Crystal  System  Method  Remark  Result
the gas-phase reaction InH2(OMe) → InH + MeOH  -  ωB97M-V//PBE0-D3(BJ)  not checked against measurements  ΔH^‡(298 K), single step 186.1 kJ/mol; one-step activation free energy at 298 K and 1 bar 184 kJ/mol; one-step activation free energy at 500 K and 1 bar 183 kJ/mol; one-step activation free energy at 700 K and 1 bar 182 kJ/mol
the gas-phase silylation WOCl4 + SiHCl3 → WO(SiCl3)Cl3 + HCl  -  PW6B95-D3(BJ)//ωB97X-D3(BJ)  not checked against measurements  activation enthalpy ΔH‡ at 298 K for the singlet pathway from isolated reactants 144.3 kJ/mol
gas-phase reaction InMe2(NiPr2) → InHMe2 + iPrN=CMe2  -  ωB97M(2)//PBE0-D3(BJ)  not checked against measurements  ΔH^‡(298 K), single step 121.1 kJ/mol
gas-phase reaction SiPh(OMe)3 + H2O → Si(OH)(OMe)3 + C6H6  -  ωB97M-V//PBE0-D3(BJ)  not checked against measurements; the barrier from the reactants' complex may be much higher  ΔH‡ (298 K), one step, relative to separated reactants 147.6 kJ/mol; apparent Gibbs free energy barrier of the single step at 298 K and 1 bar, relative to infinitely separated reactants 200 kJ/mol; apparent Gibbs free energy barrier of the single step at 500 K and 1 bar, relative to infinitely separated reactants 235 kJ/mol; apparent Gibbs free energy barrier of the single step at 700 K and 1 bar, relative to infinitely separated reactants 268 kJ/mol
gas-phase silylation WH2Cp2 + SiH4 → WH(SiH3)Cp2 + H2  -  PW6B95-D3(BJ)//ωB97X-D3(BJ)  not checked against measurements  activation enthalpy ΔH‡ at 298 K for the singlet pathway from isolated reactants 188.7 kJ/mol
gas-phase reaction SiH2Cl2 + HF → SiHFCl2 + H2  -  PBE0-D3(BJ)  not checked against measurements; the barrier from the reactants' complex may be much higher  ΔH‡ (298 K), one step, relative to separated reactants 116.6 kJ/mol; ΔS^‡ of the elementary step at 298 K and 1 bar, vs. separated reactants -130 J/(mol K)
gas-phase reaction SiH3(iBu) → SiH4 + Me2C=CH2  -  CCSD(T)//PBE0-D3(BJ)  not checked against measurements  ΔH^‡(298 K), single step 301.5 kJ/mol
the gas-phase reaction PH2(vinyl) → PH3 + C2H2  -  PBE0-D3(BJ)  not checked against measurements  ΔH^‡(298 K), single step 311.1 kJ/mol; entropy change from reactants to transition state at 298 K and 1 bar, one step -4 J/(mol K)
gas-phase reaction SnCp2 + H2O → SnCp(OH) + CpH  -  ωB97M(2)//PBE0-D3(BJ)  not checked against measurements; the barrier from the reactants' complex may be much higher  ΔH‡ (298 K), one step, relative to separated reactants 52.0 kJ/mol
the gas-phase reaction Pb(OEt)2 → Pb(OH)(OEt) + C2H4  -  ωB97M(2)//PBE0-D3(BJ)  not checked against measurements  ΔH^‡(298 K), single step 253.3 kJ/mol
gas-phase reaction Ru(tmm)(CO)2 + Si(OOH)(OSiH3)3 → RuH(OOSi(OSiH3)3)(tmm)(CO)2  second reactant: a molecular model of a hydroperoxide; surface modeled: silica; tmm: trimethylenemethane  PBE0-D3(BJ)//ωB97X-D3(BJ)  not checked against measurements  activation enthalpy ΔH‡ at 298 K for the singlet pathway from isolated reactants 48.0 kJ/mol
CuI + SiH₄ → Cu(SiH₃) + HI (silylation, gas phase)  -  PW6B95-D3(BJ)//ωB97X-D3(BJ)  not checked against measurements; the saddle lies below the separated products  activation enthalpy ΔH‡ at 298 K for the singlet pathway from isolated reactants 79.3 kJ/mol
gas-phase reaction Rh(Me-amd)(CO)2 + H2 → RhH(CO)2 + HMe-amd  Me-amd: N,N'-dimethylacetamidinato  PBE0-D3(BJ)  not checked against measurements; the saddle lies below the separated products; a lower saddle may have been missed; oxidative addition wasn't searched  ΔH‡ (298 K), one step, relative to separated reactants 68.5 kJ/mol; ΔS^‡ of the elementary step at 298 K and 1 bar, vs. separated reactants -126 J/(mol K)
gas-phase reaction GeH3(NEtMe) → GeH2 + HNEtMe  -  ωB97M(2)//PBE0-D3(BJ)  not checked against measurements  ΔH^‡(298 K), single step 218.3 kJ/mol
gas-phase reaction AsH2(tBu) + NH3 → AsH(tBu)(NH2) + H2  -  CCSD(T)//PBE0-D3(BJ)  not checked against measurements; the barrier from the reactants' complex may be much higher  ΔH‡ (298 K), one step, relative to separated reactants 237.9 kJ/mol
gas-phase reaction AlH2(CH2CHCH2) → AlH + CH3CHCH2  -  ωB97M(2)//PBE0-D3(BJ)  the same calculation in ωB97M-V missed its lab check on main-group barriers  ΔH‡_298 (single step) 127.6 kJ/mol
gas-phase reaction Al(CH3CH(CH3)O)Cl2 → Al(CH3)Cl2 + CH3CHO  -  optB88-vdW//PBE0-D3(BJ)  the same calculation in ωB97M-V missed its lab check on main-group barriers; the saddle lies below the separated products  ΔH‡_298 (single step) 125.2 kJ/mol
gas-phase reaction Al(CH3CH(CH3)O)(CH3)2 + Si(NH2)4 → Al(NHSi(NH2)3)(CH3)2 + CH3CH(CH3)OH  second reactant: a molecular model of an amino group; surface modeled: silicon nitride  PW6B95-D3(BJ)//ωB97X-D3(BJ)  not checked against measurements; the saddle lies below the separated products  activation enthalpy ΔH‡ at 298 K for the singlet pathway from isolated reactants -30.4 kJ/mol
gas-phase reaction As(NMe2)3 + HF → AsF(NMe2)2 + HNMe2  -  ωB97M-V//PBE0-D3(BJ)  not checked against measurements; the reactants first form a complex; the barrier from the reactants' complex may be much higher  ΔH‡ (298 K), one step, relative to separated reactants -0.9 kJ/mol; apparent Gibbs free energy barrier of the single step at 298 K and 1 bar, relative to infinitely separated reactants 43 kJ/mol; apparent Gibbs free energy barrier of the single step at 500 K and 1 bar, relative to infinitely separated reactants 73 kJ/mol; apparent Gibbs free energy barrier of the single step at 700 K and 1 bar, relative to infinitely separated reactants 103 kJ/mol
the gas-phase oxidative addition Ir(C2H4)(acac) + NH3 → IrH(C2H4)(acac)(NH2)  acac: acetylacetonate  PBE0-D3(BJ)//ωB97X-D3(BJ)  the same calculation in ωB97M-V missed its lab check on activation energies  activation enthalpy ΔH‡ at 298 K for the singlet pathway from isolated reactants -64.3 kJ/mol
gas-phase reaction MoH2Cp2 + Si(OH)(NH2)3 → MoH2(OSi(NH2)3)Cp + CpH  second reactant: a molecular model of a silanol on nitride; surface modeled: silicon nitride  r2SCAN-D4//ωB97X-D3(BJ)  not checked against measurements  activation enthalpy ΔH‡ at 298 K for the singlet pathway from isolated reactants 126.3 kJ/mol
gas-phase reaction Al(CH3)2Cl → Al(CH2)Cl + CH4  -  ωB97M-V//PBE0-D3(BJ)  this method missed its lab check on main-group barriers  ΔH‡_298 (single step) 342.5 kJ/mol
gas-phase reaction Ir(iPr-amd)3 + H2O → Ir(OH)(iPr-amd)2 + HiPr-amd  iPr-amd: N,N'-diisopropylacetamidinato  ωB97M(2)//PBE0-D3(BJ)  not checked against measurements; the saddle lies below the separated products; the barrier from the reactants' complex may be much higher  ΔH‡ (298 K), one step, relative to separated reactants 92.5 kJ/mol
the gas-phase protolysis GeCl4 + HI → GeCl3I + HCl  -  CCSD(T)//ωB97X-D3(BJ)  the same calculation in ωB97M-V missed its lab check on activation energies; its basis overbinds saddles with such heavy atoms, so the barrier is probably too low  activation enthalpy ΔH‡ at 298 K for the singlet pathway from isolated reactants 146.5 kJ/mol